First-principles data

gaseous AlHI, name: hydridoiodoaluminium by G0W0@ωB97X-D3(BJ)//ωB97X-D3(BJ) (remark: not checked against measurements) -> electron binding energy of occupied level 7, numbered downward from the highest with degenerate levels taken together 14.3 eV, electron binding energy of occupied level 8, numbered downward from the highest with degenerate levels taken together 21.1 eV
one Re atom on free-standing monolayer 1H-MoS2 with Re in place of one Mo by RPBE on r²SCAN+rVV10 geometries (remark: not checked against measurements; assumes that the spin changes freely) -> activation energy for penetration of the sheet from the site where it lands 3.03 eV
single Mg adatom at a close-packed step on the Ta(110) surface by PBEsol -> adsorption energy difference between the foot of the step and the terrace (step minus terrace, negative if the step is favored) -0.465 eV
antiferrodistortive SrTiO3, substitutional Hg impurity at the Ti site, net spin 1 μB at charge +1 and 0 μB at charge 0, in a metastable form at charge +1 by HSE06 (remark: one charge is never the lowest (negative U); depends on the cell's size; may include a distortion of the host itself; such barriers missed their lab check, and real ones can be far lower) -> classical electron capture barrier at charge +1 from the configuration coordinate diagram 0.46 eV, Marcus barrier height for electron trapping at the defect with charge +1 0.39 eV, Marcus activation energy for hole capture by the defect in charge state 0 0.00 eV
InAl7N8 (space group Cm), Sc on In's site, an ordered alloy by r²SCAN with HSE06 band edges (remark: a charge may not be stable) -> maximum stable charge state 1 e, minimum stable charge state 0.00 e
Si4O5N2 on (001) silicon, N atom (bonded to 2 Si at 1.61 Å with an angle of 157°; 3.7 Å from the defect's centre; 1.7 Å into the amorphous Si4O5N2 from the interface) at an N vacancy (charge -1; 1.6 Å into the amorphous Si4O5N2 from the interface) in a stack by HSE06 ΔSCF (remark: atoms' shifts narrowly missed their lab check; one small model of the interface) -> N 1s core-level shift with respect to the mean binding energy in the interior of a-Si4O5N2 without the defect -3.46 eV
MgO, complex formed by a substitutional Al impurity at the Mg site and a substitutional B impurity at the Mg site, charge +2, Cs symmetry, atom: the defect's Al, with 6 O as neighbours by r2SCAN -> on-site IFC along the stiffest principal axis (rest of the lattice fixed) 17.4 eV/Å², intermediate principal value of the onsite force-constant tensor Φii (all other atoms clamped) 16.9 eV/Å², smallest eigenvalue of the on-site force-constant matrix with all other atoms held fixed 14.5 eV/Å²
clean In2O3(111), bixbyite (D5_3) structure, ligand transfer O* + SOF2 → O-SOF* + F*, which hands F to a top In atom (originally bonded to 5 O), 1.78 nm² cell by transition-state theory on ωB97M-V//r²SCAN+rVV10 (remark: not checked against measurements; a higher saddle may lie on the way) -> log10 of the reaction rate per free site (s⁻¹) from the gas at 1 Torr and 250 °C 0.1, log10 of the reaction rate per free site (s⁻¹) from the gas at 1 Torr and 350 °C 0.2
gaseous AlCl2(OMe), name: dichloro(methoxo)aluminium by binary-encounter-Bethe (BEB) theory on Hartree-Fock orbitals with an ωB97M-V threshold (remark: not checked against measurements) -> k_ion (Maxwellian electrons, kBT = 2 eV) 1.5e-16 m³/s, k_ion (Maxwellian electrons, kBT = 3 eV) 1.7e-15 m³/s, k_ion (Maxwellian electrons, kBT = 5 eV) 1.3e-14 m³/s
bilayer of SnSSe (S-Sn-Se from the bottom) sliding from AbC AcB to AbC BaC stacking, sites lettered from the bottom, anions in capitals by rev-vdW-DF2 (remark: not checked against measurements) -> lattice parameter fixed to that of the isolated monolayer 3.758 Å, change in the electrostatic potential jump, upper minus lower vacuum -71.8 mV, switchable 2D polarisation (half the magnitude of the change in vertical dipole per unit area) 0.318 pC/m
BiSbTe3 (space group P2/m), Co on Sb's site, an ordered alloy by r²SCAN+rVV10 with HSE06 band edges (remark: a charge may not be stable; this method missed its lab check) -> minimum stable charge state -2 e
Si–Ge bond cleavage in Si(OH)3-GeH3 (a cluster model of SiGe) by aqueous F⁻ in the presence of NH4⁺, 3 further explicit waters, etchant at 1 mol/L, its parts already together, associative path by PBE0-D3(BJ)/SMD//B3LYP-D4 (remark: this method missed its lab check) -> free energy of the product complex with respect to the isolated reactants at 25 °C -67.5 kJ/mol
gas-phase dissociative ionization e⁻ + PdCpH → PdCp⁺ + H + 2 e⁻ by PBE0-D3(BJ)//ωB97X-D3(BJ) (remark: not checked against measurements) -> Eth (thermochemical, 0 K) 9.21 eV
CH3CHCH2 adsorbed on Si-terminated CoSi2(111) precovered with 16.1 Si per nm², 1.12 nm² cell by rev-vdW-DF2 -> net Bader charge of the adsorbate -1.08 e, work-function difference between the surface with and without the adsorbate -0.59 eV, highest harmonic wavenumber of the adsorbate 2997 cm⁻¹
amorphous In-Ga-Zn oxide (In:Ga:Zn = 3:2:1), O atom (neighbours Ga at 1.90 Å (which has 5 O), Zn at 1.99 Å (5 O), In at 2.10 Å (6 O); 2.47 Å from the defect) at an O vacancy (charge 0; the missing O was bonded to 1 In and 2 Ga; nearest metals Ga at 1.5 Å, Ga at 1.7 Å, In at 2.7 Å, Ga at 3.3 Å and Zn at 3.6 Å) by r²SCAN with half a core hole (remark: such values missed their lab check; a learned potential made the glass) -> O K-edge absorption onset shift relative to the same atom without the defect -0.26 eV, O K-edge NEXAFS centroid shift referenced to the same atom without the defect -0.52 eV
ZnS(110) (B3 structure) with a partially dissociated H2S layer (1:1 with surface Zn, one-third present as SH + H), band of the antisymmetric S-H stretch of hydrogen-bonded SH2 bonded to Zn (one mode per cell) at the reacting site after the step S-H* + MoO2Cl2 → S-MoO2Cl* + HCl, 1.2 nm² cell by PBEsol (remark: not checked against measurements; the product may have lower forms; rough, from few k-points) -> sum of the two in-plane components of the infrared intensity per cell 2400 km/mol
OH⁻-mediated Al–N bond scission in the AlN model cluster Al(OH)F(H2O)-NHAl(OH)2(H2O) in water, 3 further explicit waters, etchant at 1 mol/L, hydrolysis by r²SCAN-D4/SMD//B3LYP-D4 (remark: this method missed its lab check; includes the metal's uptake of water; the metal may hold too few waters; forms with a further bridge, which can be much lower, were left out) -> reactant-complex free energy at 25 °C, referenced to the free reactants -59.2 kJ/mol, free energy barrier to Al–N bond breaking measured from the isolated reactants at 25 °C -16.1 kJ/mol, free energy of the product complex with respect to the isolated reactants at 25 °C -102.4 kJ/mol
bare, unpassivated (001) surface of the monoclinic polymorph of HfO2, surface Hf atom (bonded to 6 O, and to O of the adsorbate; 1.1 Å below the adsorbate-free surface's top heavy atom) beside intact adsorbed hexafluoroacetylacetone (enol), coverage 0.95 per nm² by r²SCAN+rVV10 (remark: the surface is metastable, as it has a lower form; at best metastable, as a reacted form is lower; a bond of the surface opens) -> d_min(Hf–O) 2.00 Å, longest Hf–O bond 2.30 Å, bond length between surface Hf and adsorbate O 2.23 Å
cyclo[C(CH2)CHCHCHCH]* on Hf/N-terminated HfN(100) by r²SCAN+rVV10//rev-vdW-DF2 (remark: the same calculation in rev-vdW-DF2 missed its lab check on binding energies) -> harmonic free energy of adsorption at 10 Pa and 200 °C -2.60 eV, harmonic free energy of adsorption at 10 Pa and 300 °C -2.33 eV, harmonic free energy of adsorption at 10 Pa and 400 °C -2.06 eV
additional Cl atom in a-Ta50Si20N30, in one cell, at the highest saddle of the easiest endless path, with nearby atoms Ta 2.24, Si 2.40, Ta 2.41, N 2.51, Ta 2.54 Å away, without zero-point energy by PBEsol on rescaled r²SCAN geometries (remark: not checked against measurements; for H in metallic glasses such barriers are mostly above the measured ones; a learned potential made the glass) -> per-atom activation energy of the permeation coefficient with Cl2 gas as the reference state 3.83 eV
substitutionally Sb-doped Σ9 (221)[1-10] symmetric tilt boundary in fcc Cu, one Sb atom per 0.39 nm² of boundary, pulled along its normal at 0 K with the lateral lattice held, 80-site bicrystal 5.1 Å across at its narrowest with boundaries 12 Å apart by r2SCAN (remark: not checked against measurements) -> relative change in theoretical tensile strength from the clean GB -15.8 %
bare Si(100), with buckled dimers (p(2×2)), band of the Hf-N stretch of N bonded to two C and Hf (mixed with the symmetric Hf-C stretch of CH bonded to two C and Hf; the lower in wavenumber of 2 such; one mode per cell) at the reacting site after the step HfCp(NMe2)3 → Hf(C5H5)(NMe2)2* + NMe2*, 1.2 nm² cell by PBEsol (remark: not checked against measurements; the product may have lower forms) -> infrared band strength per cell for out-of-plane polarisation 0.1 km/mol
sulfur-vacancy–oxygen complex near the interface of amorphous-Al2O3-capped monolayer MoS2, 1.5 Å into the monolayer MoS2 from interface 1 by r²SCAN+rVV10 (remark: one site in one model; a broken-symmetry spin state; not checked against measurements) -> O binding energy vs. the free atom, positive when bound, EF at the 1L-MoS2 CBM 6.70 eV
the reaction Si3H8* → SiH3SiH2SiH2* + H* on Si-terminated MnP-type RhSi(011) (axes b < a < c) by RPBE//rev-vdW-DF2 (remark: it probably has a faster way to split; the reactant is unbound in this method, so this means little) -> ETS − EIS, with the adsorbed reactant as initial state 0.01 eV